Computed values

## HfC (space group Fm-3m), interstitial B, most stable site, B next to 3 C and 1 Hf, B taken from B2H6 with release of H2
RPBE on rescaled r2SCAN geometries results
remark: not checked against measurements
solution energy (without zero-point energy): 2.93 eV
solution energy (with zero-point energy from r2SCAN): 2.63 eV

## c-BN, Co on the B site (Co_B), total magnetic moment 1 μB for q = +1 and 2 μB for q = 0
HISS results
remark: from an extrapolated curve; such barriers missed their lab check, and real ones can be far lower
classical capture barrier from the configuration-coordinate curves (hole capture at charge 0): 0.21 eV

## gaseous Si(OMe)3(OCH2CF3), name: trimethoxy(2,2,2-trifluoroethoxy)silane
G0W0@ωB97X-D3(BJ)//ωB97X-D3(BJ) results
binding energy of occupied level 7 (counted from the highest, with levels of like energy grouped): 12.7 eV
binding energy of occupied level 8 (counted from the highest, with levels of like energy grouped): 14.6 eV
binding energy of occupied level 9 (counted from the highest, with levels of like energy grouped): 15.1 eV
binding energy of occupied level 10 (counted from the highest, with levels of like energy grouped): 15.3 eV
binding energy of occupied level 11 (counted from the highest, with levels of like energy grouped): 15.4 eV
binding energy of occupied level 12 (counted from the highest, with levels of like energy grouped): 15.7 eV

## alpha-Al₂O₃ (space group R3̄c), Ir on the Al site (Ir_Al), charge -2, spin 1, about C3 symmetry, nucleus: Al with 6 O at 1.81 to 2.08 Å, 2.76 Å from the atom with the most spin, mean of 3 alike
PBEsol on HSE06 geometries results
remark: this charge is never the stable one
quadrupole coupling eQVzz/h of ²⁷Al: -2.90 MHz
net spin on the atom (in its Voronoi cell): 0.002 electrons

## bare Al(111), band of the skeletal bend at C bonded to Mo and O (mixed with the skeletal bend at Mo bonded to three Al and five C; the 3rd highest in wavenumber of 4 such; 2 modes per cell) at the reacting site after the step Mo(CO)6 → Mo(CO)5* + CO*, 1.1 nm² cell
r2SCAN+rVV10 results
remark: the product may have lower forms
share of the named motion in the band: 66 %

## hydroxylated MgO(111) (13.1 bridging OH/nm²) after OH → Br exchange at 1.1 sites per nm², reaction OH(surface) + HBr(g) → Br(surface) + H2O(g), surface unit cell of 0.92 nm²
r2SCAN+rVV10 results
remark: not checked against measurements
mean reaction energy (from zero up to this coverage): -0.40 eV

## CF₃C(O)CCOH(ads) → CF₃C(O)CCO(ads) + H(ads) on the Rh(100) surface
RPBE//rev-vdW-DF2 results
remark: not checked against measurements
reaction energy (each species adsorbed separately): 0.08 eV

## Q³ α-cristobalite SiO₂(101) surface (4.9 SiOH nm⁻²), band of the C-C stretch of CH bonded to two C and Hf (the lower in wavenumber of 2 such; one mode per cell) at the reacting site after the step O-Hf(C5H5)(NMe2)2* → O-HfH(C5H5)(NMe2)* + MeN=CH2 (earlier: HfCp(NMe2)3 binds at O-H and loses NMe2 as HNMe2), 1.6 nm² supercell
rev-vdW-DF2 results
remark: such values missed their lab check in r2SCAN+rVV10; the product may have lower forms
harmonic wavenumber: 1124 cm-1